{"compound": "ordered MnGaAl₀.₅In₀.₅", "space_group": "#8", "method": "HSE06", "mean density of states in a window of roughly ±0.4 eV centred on EF [states/eV per atom]": 0.322, "near-EF spin polarization [%]": -5.70, "maximum atom-resolved spin moment [μB]": 3.445}
{"compound": "CrMnPt4Al2", "space_group": "P4mm", "method": "PBEsol", "mean density of states in a window of roughly ±0.4 eV centred on EF [states/eV per atom]": 0.516, "maximum atom-resolved spin moment [μB]": 3.634}
{"compound": "FeTi2S4", "space_group": "Fd-3m", "system": "at 2 GPa", "method": "r2SCAN", "mean density of states in a window of roughly ±0.4 eV centred on EF [states/eV per atom]": 0.690, "near-EF spin polarization [%]": 20.02, "maximum atom-resolved spin moment [μB]": 2.750}
{"compound": "K₂NaS₆Yb₃", "space_group": "#12", "method": "PBEsol", "remark": "doubtful: a missing or small moment may come from starting with too little spin, or none", "mean density of states in a window of roughly ±0.4 eV centred on EF [states/eV per atom]": 3.126}
{"compound": "MnFe4Pt3", "space_group": "Pm", "method": "PBEsol", "mean density of states in a window of roughly ±0.4 eV centred on EF [states/eV per atom]": 0.982, "maximum atom-resolved spin moment [μB]": 2.846}
{"compound": "Mo₃Se₆Te₂Ti", "space_group": "#44", "system": "+2.25% (010) biaxial strain, out-of-plane dimension fixed", "method": "r2SCAN+D3(BJ)", "mean density of states in a window of roughly ±0.4 eV centred on EF [states/eV per atom]": 0.410, "strain energy Es [meV atom⁻¹]": 11.90, "half-trace of the in-plane stress tensor (compression negative) [GPa]": 3.903}
{"compound": "CuInPd", "space_group": "#187", "method": "PBEsol", "mean density of states in a window of roughly ±0.4 eV centred on EF [states/eV per atom]": 0.334}
{"compound": "In6C3N2", "space_group": "R-3m", "method": "mTASK", "mean density of states in a window of roughly ±0.4 eV centred on EF [states/eV per atom]": 0.077}